Y₄MgV₃O₁₂ (P1̄, #2) by r²SCAN+U -> AFM ordering temperature (T_N) 50 K, mean-field estimate of the ordering temperature 80 K, θ_CW 25 K, magnon bandwidth 33 meV, maximum spin wave speed c_max 4.6 km s⁻¹, lowest magnon velocity 2.9 km s⁻¹
CaCuScTe₂Se (Cmcm, #63) by r²SCAN -> elastic constant C11 106 GPa, elastic constant C12 32.0 GPa, elastic constant C13 26.8 GPa, elastic constant C22 87.9 GPa, elastic constant C23 32.8 GPa, elastic constant C33 95.3 GPa
Na₃IrH₆ (Pnma, #62) by r²SCAN shifted to the HSE06 gap with spin–orbit coupling -> threshold energy for direct absorption of 1 per micrometer 4.90 eV, computed onset energy in excess of the band gap E_g 0.57 eV, threshold energy for direct absorption of 10 per micrometer 5.65 eV, α_dir(589 nm) 0.00 per μm, ideal PCE at 0.5 μm absorber thickness (direct transitions only) 0.0 %
YRuGe₂ (Immm, #71) by r²SCAN -> average Y Bader charge 1.71 e, average Ru Bader charge -0.95 e, average Ge Bader charge -0.38 e
CaLaAgTe3 (P21/m) by r²SCAN+rVV10 -> silver 4d occupation number per atom 9.9, centroid of the occupied Ag 4d PDOS (E_VBM = 0) -4.18 eV, lanthanum 5d occupation number per atom 1.9, lanthanum 4f occupation number per atom 0.2, centroid of the occupied La 4f PDOS (E_VBM = 0) -1.29 eV, tellurium 5s occupation number per atom 1.8
Y(OH)Se (P2₁/m, #11) by r²SCAN -> elastic constant C11 150 GPa, elastic constant C12 39.1 GPa, elastic constant C13 46.7 GPa, elastic constant C22 116 GPa, elastic constant C23 35.1 GPa, elastic constant C33 101 GPa
α-zinc borate phosphate by GW (G0W0 from r²SCAN) -> computed band-gap energy 6.3 eV
V4AgGaC2 (P-6m2) by r²SCAN -> unscreened Drude plasma frequency ħω_p 3.24 eV, smallest principal Drude plasma energy ħω_p 2.21 eV, lowest volume plasmon energy E_p 13.23 eV, solar absorptivity of the opaque material 43 %, visible light transmittance of a 10 nm film 22 %, spectral width of the indefinite-permittivity range 0.00 eV